With GAM, we obtain for P<sub>5</sub>SbSr<sub>6</sub> [P31m] (in the Ca<sub>6</sub>SbP<sub>5</sub> lattice) a hole mass (harmonic mean over directions) of 0.527 m_e.

With r2SCAN, we obtain for As<sub>2</sub>CsMg<sub>3</sub>PZn [Pmm2] ((010) plane strained biaxially by -1%) a hole mass (harmonic mean over directions) of 0.448 m_e, a median energy of the optical transitions of 4.442 eV, an energy relative to the unstrained cell of 1.421 meV/atom and a mean in-plane stress, positive in tension of -0.847 GPa.

Calculations on C10H10Cl2ZnN6O2 [P-1] (on the lattice of C10H10Cl2HgN6O2) with r2SCAN+D3(BJ) yield a hole mass (harmonic mean over directions) of 3.186 m_e.

With r2SCAN, we obtain for Br<sub>4</sub>I<sub>2</sub>K<sub>2</sub>Te [C2/m] ((010) plane strained biaxially by -2%) a hole mass (harmonic mean over directions) of 1.056 m_e, an energy relative to the unstrained cell of 2.194 meV/atom and a mean in-plane stress, positive in tension of -0.439 GPa.

With PBEsol, we obtain for MnSiTe<sub>4</sub>Tl<sub>2</sub> [I-42m] a hole mass (harmonic mean over directions) of 0.525 m_e, a shear modulus (Hill average) of 13.07 GPa, a Young's modulus (Hill average) of 33.86 GPa, a highest zone-centre vibration of the computed cell of 333.1 cm⁻¹, a largest spin moment on one atom of 4.204 μB and a Poisson's ratio (Hill average) of 0.295.

With PBEsol+D3(BJ), we obtain for AgAlO2 [P63/mmc] (+2.25% shear strain between [0001] and [11-20]) (remark: doubtful) a hole mass (harmonic mean over directions) of 2.910 m_e.

With r2SCAN+rVV10, we obtain for Hf<sub>2</sub>S<sub>4</sub>Se<sub>2</sub>Sn [P3m1] a hole mass (harmonic mean over directions) of 0.339 m_e.

With MS0, we obtain for germanium disulphide [I-42d] a hole mass (harmonic mean over directions) of 0.741 m_e.